DFT results

compound, space group, case, functional, calculated band-gap energy [eV], experiment
(110) MgScNi surface, "P4/mmm, No. 123", 9.0 Å thick, TASK, 0.0, -
Mg2Rh, "Cmcm, No. 63", -, r²SCAN+rVV10, 0.0, -
GaIn3N3As, "Pm, No. 6", -, HSE06 hybrid DFT, 0.0, -
ordered Sn0.2Ge0.8Te, "Cm, No. 8", -, HSE06@PBE, 0.4, -
(110) CaAg2In surface, "Fm-3m, No. 225", 7.3 Å thick, HSE06 hybrid DFT, 0.0, -
YS2 (yttrium disulfide), "C2/m, No. 12", -, DFT (PBEsol), 1.7, -
(001) CaCuO2 surface, "Cmcm, No. 63", 5.7 Å thick, HSE06 hybrid DFT, 0.0, bulk CaCuO2 (P4/mmm): band gap = 1.5 eV
VO2 (vanadium dioxide), "C2/m, No. 12", -, LDA+U, 0.0, VO2 (P21/c): band gap = 0.6 eV (298 K)
Ag2S3, Fdd2, "(100) surface, 15.0 Å film", HSE06 hybrid DFT, 1.8, -
CaMg6Y2, P6/mmm, -, HSE06 hybrid DFT, 0.0, -
Cd3ZnSSe3, Amm2, -, HSE06 hybrid DFT, 1.5, -
(010) Hf6C5O surface, "C2/m, No. 12", 9.8 Å thick, HSE06 hybrid DFT, 0.0, -
(100) CaCuAl surface, "I4/mmm, No. 139", 6.5 Å thick, HSE06 hybrid DFT, 0.0, -
(100) ordered Cd0.2Hg0.4Zn0.4Se surface, "I-4m2, No. 119", 4.2 Å thick, HSE06 hybrid DFT, 2.3, -
Nb3S, "Pm-3n, No. 223", -, DFT (PBEsol), 0.0, -
(100) V5Sn surface, "Cmmm, No. 65", 8.7 Å thick, HSE06 hybrid DFT, 0.0, -
(10-11) Ru2Pt3 surface, "R-3m, No. 166", 4.7 Å thick, HSE06 hybrid DFT, 0.0, -
MgSc2SnO6, -, "thin (10-10)-oriented layer, ca. 9 Å thick, in the ordered crystal's own setting", HISS, 3.2, -
In5Te2Se2S, R3m, "(11-20) surface, 4.2 Å film", HSE06 hybrid DFT, 0.0, -
(100) YPd2Sn2 surface, "P4/nmm, No. 129", 8.8 Å thick, HSE06 hybrid DFT, 0.0, -
Tc2P3, -, "thin (100)-oriented layer, thickness of about 10 Å, with substitution of the outermost P by As", HSE12, 0.0, -
Ga2STe2, Imm2, "(100) surface, 12.3 Å film", DFT (PBEsol), 1.3, -
(10-10) YSc2S3 surface, "P-3m1, No. 164", 9.6 Å thick, HSEsol+SOC, 0.0, -
BaPt3As, Cmcm, "(100) surface, 12.7 Å film", HSE06 hybrid DFT, 0.0, -
(110) Rb3TaSe2Po2 surface, "Fmm2, No. 42", 8.5 Å thick, SCAN+rVV10, 2.0, -
(010) YAlN2 surface, "Pna21, No. 33", 3.5 Å thick, DFT (PBEsol), 1.7, -
HfAu5, C2/m, "(100) surface, 13.2 Å film", HSE12s, 0.0, -
(10-10) NiCu surface, "P63/mmc, No. 194", 8.6 Å thick, DFT-LDA, 0.0, -
Hf3ZrPd2, P4mm, "(110) surface, 6.9 Å film", SCAN+rVV10, 0.0, -
Mo5Ag, C2/m, -, HISS, 0.0, -
SnGeO3, "P21/c, No. 14", -, HSEsol+SOC, 2.8, -
(11-20) Sc3C surface, "R-3m, No. 166", 4.9 Å thick, HISS, 0.0, -